DFT-HSE06 run on oxygen vacancy near the Al2O3/Si(001) interface, 6.7 Å into the amorphous Al2O3 film, measured from interface 1 (top (001) surface of Si in contact with Al2O3), site with 3-fold coordination to Al (remark: one site in one model; this method missed its lab check) finished: isotropic part of the 27Al hyperfine tensor at the atom with the largest spin, charge state +1 = 475.2 MHz
transition-state theory on HSE06-D3(BJ)//r²SCAN+rVV10 run on amorphous Al2O3 with 7.2 OH/nm², reaction [C6H6N]* + MoOF4 → F* + [C6H6N]MoOF3 at a full inhibitor layer of aniline (bound by aniline + OH* → C6H6N* + H2O; 4.5 per nm²), less one molecule per cell,, 1.11 nm² supercell, gas pressure 10 Pa (remark: not checked against measurements; from a constrained structure, not a true saddle; in the adsorbed product the ligand only bridges to the surface; its electronic state is in doubt; one patch of a glass that a learned potential made; the slab has a lower form; with estimated vibrations) finished: log10(net TOF / s⁻¹) at 250 °C, without competing reactions = -1.1, log10(net TOF / s⁻¹) at 400 °C, without competing reactions = -1.1, log10(net TOF / s⁻¹) at 550 °C, without competing reactions = -1.0
scalar-relativistic Hartree-Fock run on two-atom system of uncharged O and Ne in free space, lowest-energy state found, with respect to the isolated atoms (remark: not checked against measurements) finished: potential energy of interaction with the atoms 2.2 Å apart = 0.198 eV, potential energy of interaction with the atoms 2.4 Å apart = 0.084 eV, potential energy of interaction with the atoms 2.6 Å apart = 0.035 eV
ωB97X-D3(BJ) run on gaseous AsH2(OH), name: hydroxyarsine finished: ZPVE = 0.809 eV, lowest harmonic frequency = 358 cm⁻¹, maximum harmonic wavenumber ν̃_max = 3887 cm⁻¹
DFT-r2SCAN run on oxygen vacancy with incorporated hydrogen near the interface between amorphous HfO2 and the amorphous In3GaZn2O8 beneath it, a-In3GaZn2O8 side of interface 2, d = 0.5 Å (remark: one site in one model; the defect moves or rebonds away from this site; a lower structure may be missing; the passivant doesn't stay bonded at the defect; includes a wider rearrangement of the stack; not checked against measurements) finished: H binding energy relative to interstitial H 6.3 Å into a-In3GaZn2O8, positive if bound, E_F at the VBM of a-In3GaZn2O8 = -0.16 eV, binding energy relative to interstitial H 6.3 Å into amorphous In3GaZn2O8, bound positive, midgap Fermi level of amorphous In3GaZn2O8 = -0.16 eV, binding energy relative to interstitial H 6.3 Å into amorphous In3GaZn2O8, bound positive, Fermi level at the amorphous In3GaZn2O8 conduction band edge = -0.16 eV
DFT-r2SCAN run on TaN (tantalum(III) nitride) in P-6m2, cobalt diffusion by exchange with a vacancy, Ta-site substitutional–vacancy pair, vacancy also on the Ta site (remark: not checked against measurements; activation energies built on it missed their lab check) finished: migration barrier within the (001) plane = 3.00 eV, upper limit on the migration energy for diffusion in all three dimensions = 4.39 eV, peak energy of the highest impurity–vacancy exchange step, measured from the most strongly bound impurity–vacancy pair = 1.50 eV
harmonic transition-state theory on rev-vdW-DF2 run on reaction Ru(EtCp)2* → Ru(cyclo[C(CHCH3)CHCHCHCH])(EtCp)* + H* on Ru(0001) precovered with 0.6 (EtCp) per nm², supercell area of 1.59 nm² (remark: this method missed its lab check on clean surfaces' barriers; may be too fast, as any rise to the separated fragments isn't counted) finished: 200 °C forward rate constant, log10(k/s⁻¹) = 8.8, 300 °C forward rate constant, log10(k/s⁻¹) = 9.6, 400 °C forward rate constant, log10(k/s⁻¹) = 10.1
r²SCAN ΔSCF on HSE06+D3(BJ) geometries run on amorphous HfO2 film on a monolayer of MoS2, Hf atom (bonded to 6 O at 1.96 to 2.34 Å; 2.2 Å into the amorphous HfO2 from the interface) in a stack (remark: atoms' shifts narrowly missed their lab check; one small model of the interface; the frozen core made Hf's shifts 21% too large in test molecules) finished: Hf 4f binding energy shift relative to the average inside the amorphous HfO2 = -0.24 eV
ωB97M-V//ωB97X-D3(BJ) run on gas-phase DEA reaction HfCl4(AsH3) + e⁻ → HfCl3(AsH3)⁻ + Cl (remark: not checked against measurements; a ground state's spin is unsure) finished: thermodynamic threshold energy at 0 K = 4.10 eV
LC-ωPBE-D3(BJ)/SMD//B3LYP-D4 run on NH3-assisted hydrolysis of the W–O bond in the WO3 cluster model WO2(OH)-OWO2OH in aqueous solution, 3 more waters included explicitly, 1 mol dm⁻³ etchant, proceeds by hydrolysis (remark: this method missed its lab check; the metal has fewer neighbors than in many solids, so may react far more easily than its film; the metal may hold too few waters; ωB97M-V's barriers on metals are below measured ones; forms with a further bridge, which can be much lower, were left out) finished: Gibbs energy of activation at 25 °C taken as the largest increase from the reactants or any preceding minimum = 51.5 kJ/mol, base-10 logarithm of the per-bond Eyring rate in s⁻¹ at 25 °C and an etchant concentration of 1 mol L⁻¹ = 3.8
rev-vdW-DF2 on r²SCAN+rVV10 geometries run on B- and P-doped silica glass with B:P:Si = 3:2:14 (simulated as Si28B6P4O75), one Ar atom, guest in the most stable position of one cell, its centre 2.93 Å from the nearest atom of the empty glass, nearest guest–host pair Ar–O at 3.09 Å (remark: not checked against measurements; the glass is a bond-switching model) finished: E_sol (vs. free gas, < 0 if bound) = -0.16 eV
harmonic transition-state theory on r²SCAN+rVV10//rev-vdW-DF2 run on surface reaction AlH(CH3)2F* + RuF4* ⟶ Ru(CH3)F4* + AlH(CH3)F* on the Al-terminated RuAl(100) slab (remark: the same calculation in rev-vdW-DF2 missed its lab check on barriers; the barrier may be too low, as DFT didn't follow the whole path) finished: log₁₀(k_1/s⁻¹), forward step, per site with θ = 1 for each adsorbed reactant, T = 200 °C = -4.1, log₁₀(k_1/s⁻¹), forward step, per site with θ = 1 for each adsorbed reactant, T = 300 °C = -1.1, log₁₀(k_1/s⁻¹), forward step, per site with θ = 1 for each adsorbed reactant, T = 400 °C = 0.9, log10 of the reverse reaction rate per site in s⁻¹ at unit coverages and 300 °C = 1.8
r²SCAN+rVV10 run on monoclinic (P21/c) Hf0.5Zr0.5O2 with Gd on 6.25% of the cation sites and F on 3.12% of the anion sites, stress-free, one quasi-random Hf15Zr15Gd2O62F2 cell finished: mean Z* of Gd = 4.02 e, mean Z* of Hf = 5.16 e, mean Z* of Zr = 5.22 e, mean Z* of O = -2.59 e, mean Z* of F = -1.54 e
RPBE-D3(0) on r²SCAN+rVV10 geometries run on lone B atom on a substrate-free pristine SiO2 bilayer with a hexagonal lattice (remark: barely checked against measurements) finished: adsorption energy at the most favorable site (isolated-atom reference, positive if exothermic) = 0.39 eV
LAK + Boltzmann transport with a constant relaxation time run on Na3Hg2 in P42/mnm, r²SCAN geometry (remark: the same calculation in r2SCAN missed its lab check on Hall coefficients for a constant mean free path; so anisotropic that a polycrystal's value can lie far from the mean) finished: ordinary Hall coefficient for B ∥ a and ω_cτ ≪ 1 at 295 K (R_H < 0 for electrons) = -0.008 ×10⁻¹⁰ m³/C, ordinary part of the weak-field Hall coefficient at 295 K for H//c (R_H < 0 if electron-like) = -8.71 ×10⁻¹⁰ m³/C, low-field ordinary Hall constant at 295 K, averaged over field directions (positive if hole-like) = -2.91 ×10⁻¹⁰ m³/C
B2GP-PLYP-D3(BJ)//ωB97X-D3(BJ) run on the gas-phase dissociative ionization e⁻ + InMe2(NH3) → InMe(NH3) + CH3⁺ + 2 e⁻ (remark: not checked against measurements) finished: thermodynamic threshold energy at 0 K = 10.93 eV
LDA on r²SCAN+rVV10 geometries run on MFM capacitor at 0 V (ferroelectric: tetragonal P4mm BaTiO3 (001), both electrodes: Au (001)), single-domain slab of 16 cation layers, bottom plane TiO2, top plane BaO, fcc Au constrained to the slab's in-plane lattice, abrupt contacts, initially downward polarization spontaneously reversed to upward (remark: the same calculation in HSE06 missed its lab check; sensitive to the k-mesh; a band edge is near the Fermi level in r2SCAN+rVV10, so carriers may spill into the film) finished: Φ_n (P pointing away from the interface) = 0.05 eV, Schottky barrier for electrons Φ_Bn (P toward the contact) = 0.20 eV, hole injection barrier at the electrode from which the polarization points away = 1.73 eV, hole barrier height for polarization directed toward the interface = 1.58 eV
r²SCAN on r²SCAN+rVV10 geometries run on bare Si(100) slab with p(2×2) dimer buckling, reacted TiBr4 (split into Br3Ti (on Si) and Br (on Si)), adsorbed at a surface density of 0.85 × 10¹⁴ per cm² (remark: other products may be lower) finished: adsorption-induced vacuum level shift ΔE_vac (relative to the surface without adsorbate) = 0.06 eV
LAK run on monoclinic niobium(IV) telluride in C2/m, r²SCAN geometry, b < c < a setting (remark: without dispersion, so weakly bound layers or chains may lie too far apart) finished: ρλ product (constant mean free path, from the direction-averaged conductivity) = 42.4 ×10⁻¹⁶ Ω m²
DFT (LDA) run on zinc blende GaN doped with 16.7% Er on the cation sites, zero external stress, random alloy modelled by one Ga40Er8N48 SQS (remark: not checked against measurements) finished: energy referenced to the wurtzite polymorph = 39.3 meV per formula unit
transition-state theory on r²SCAN+rVV10 run on non-crystalline SiOCN with 11 atom % H (represented by Si40O40N18C10H14), reaction Si-O + H2O → Si-OH + H-O of one molecule with one Si-O bond, attack at the Si of one SiO2N2 unit, 1.65 Å bond picked for low saddle-point energy, leaving O shared by 2 Si with a bridging angle of 134° (remark: not checked against measurements; the glass is a bond-switching model; no tunnelling or back reaction) finished: log10 of the pre-exponential factor in s⁻¹ at 25 °C, including the zero-point contribution = 12.8, log10(k/s⁻¹) at 400 °C, with the molecule already next to the bond = 5.2, reaction rate per bond at 400 °C in equilibrium with a gas reservoir at 1 bar (log10 of the value in s⁻¹) = 2.9, log10 of the pre-exponential factor in s⁻¹ at 400 °C, including the zero-point contribution = 11.8, log10(k/s⁻¹) at 900 °C, with the molecule already next to the bond = 7.7, reaction rate per bond at 900 °C in equilibrium with a gas reservoir at 1 bar (log10 of the value in s⁻¹) = 3.8
ωB97X-D3(BJ) run on gaseous Mo(NtBu)(OH)⁻, triplet, anion of: (tert-butylimido)(hydroxo)molybdenum finished: ZPVE = 3.766 eV
RPBE//rev-vdW-DF2 run on the reaction Mo(C2H4)Cl4* → MoCl4* + C2H4* on Mo(110) (remark: this method puts whole depositions too far uphill) finished: reaction energy for separately adsorbed reactants and products = -0.90 eV
r²SCAN on r²SCAN+rVV10 geometries run on Pbcn ZrO2 (111) slab in vacuum (5 cation layers), hkl relative to a 5.0 Å × 5.6 Å × 5.2 Å cell, unpassivated (remark: not checked against measurements) finished: parent bulk phase energy with the monoclinic (P21/c) bulk set to zero = 125.9 meV per cation